Simulation summary

| Crystal | Symmetry | System | Functional | Remark | Result | lab value |
|---|---|---|---|---|---|---|
| rhombohedral Hf2Ta2NbC5 | R-3m | (0001) biaxial strain, ε = -1% | DFT-PBEsol | - | calculated band gap 0.00 eV | - |
| monoclinic Ta2Nb3As5 | C2/m | - | DFT (r2SCAN) | - | density of states within about 0.2 eV of the Fermi level 0.550 states/eV per atom | - |
| tetragonal TaNb2WRu2 | P4mm | (110) biaxial strain, ε = +1.5% | SevenNet-l3i5 (machine-learned potential) | - | volume 16.7 Å³ per atom | - |
| cubic AuAgSc2 | Fm-3m | - | MACE-MPA-0 (machine-learned potential) | - | shear modulus (Hill average) 36.47 GPa; Young's modulus (Hill average) 94.70 GPa; elastic constant C11 112.7 GPa; elastic constant C12 61.10 GPa; elastic constant C44 46.00 GPa; Poisson's ratio (Hill average) 0.298 | - |
| tetragonal Cu3Au5 | I4/mmm | -1.6% uniaxial deformation along [110] | WC | - | density of states within about 0.2 eV of the Fermi level 0.281 states/eV per atom | - |
| Ru9Rh | P-6m2 | +2.4% biaxial strain in the (0001) plane, other dimensions held | DFT (r2SCAN) | - | calculated band gap 0.00 eV | - |
| columbite titania | - | (100) biaxial strain, ε = +2% | rigid-ion Morse (force field) | - | energy relative to the unstrained cell 10.31 meV/atom; mean in-plane stress, positive in tension 7.729 GPa | - |
| orthorhombic Si3C2Ge | Cmc2_1 | - | PET-MAD-S 1.6 (machine-learned potential) | without LO-TO splitting | highest zone-center phonon 786 cm⁻¹ | - |
| orthorhombic MoTi3Si4 | Pmmm | - | DFT-PBEsol | - | density 5.156 g/cm³; mean distance to the nearest neighbour 2.564 Å; lattice constant a 3.496 Å; lattice constant b 4.309 Å; lattice constant c 7.523 Å; mean distance from the Mo site to its 12 nearest neighbours 2.735 Å | - |
| monoclinic Mg2HgZnS4 | Cm | - | r2SCAN+rVV10 | doubtful: it includes the strain energy of another functional's geometry | formation energy -1.11 eV per atom | - |
| orthorhombic IrPt2NiAl4 | Pmm2 | - | DFT-PBE | doubtful: it includes the strain energy of another functional's geometry | formation energy -0.81 eV per atom | - |
| monoclinic InCrBr3 | P2_1/c | - | DFT (LDA) | - | largest spin moment on one atom 4.060 μB | - |
| orthorhombic KNaFeF4 | Amm2 | - | PW91 | - | largest spin moment on one atom 3.546 μB | - |
| InAl2N3 | P3m1 | - | MACE-MPA-0 (machine-learned potential) | - | elastic constant C44 71.19 GPa; Poisson's ratio (Hill average) 0.289; Vickers hardness (empirical estimate) 13.14 GPa; longitudinal speed of sound in a polycrystal 7.837 km/s; transverse speed of sound in a polycrystal 4.271 km/s; elastic Debye temperature 615.6 K | - |
| rhombohedral Ga3In2P5 | R3m | - | DFT (LDA) | - | formation energy -0.31 eV per atom | - |
| tetragonal GaAl2 | I4/mmm | P = 7.5 GPa | DFT-PBEsol | - | change in volume -8.091 % | - |
| trigonal InGaP2 | P3m1 | - | GW (G₀W₀@LDA) | - | calculated smallest direct gap 1.041 eV | Ga0.5In0.5P (alloy, F-43m): band gap = 1.85 eV (direct) |
| orthorhombic RbAuO2 | Cmcm | - | HSE06@PBE | - | calculated smallest direct gap 3.836 eV | - |
| monoclinic Te2SiO6 | P2_1/c | - | SevenNet-l3i5 (machine-learned potential) | - | formation energy -1.55 eV per atom | - |
| BaCaZr2O6 | P4/mmm | - | DFT-PBE | doubtful: it includes the strain energy of another functional's geometry | formation energy -3.32 eV per atom | - |
| orthorhombic B3Al3P5As | Pmm2 | - | DFT (r2SCAN) | - | calculated smallest direct gap 0.917 eV | - |
| trigonal SnZnO2 | P3m1 | - | DFT-PBE | - | electron effective mass 0.64 electron masses | - |
| TaSn2S3Se3 | P3m1 | at 0.5 GPa | DFT (LDA) | - | density of states within about 0.2 eV of the Fermi level 0.231 states/eV per atom | - |
| rhombohedral FeInO3 | R32 | - | MACE-MPA-0 (machine-learned potential) | not the ground state | lowest optical phonon at the zone centre (negative if imaginary) 120.6 cm⁻¹ | - |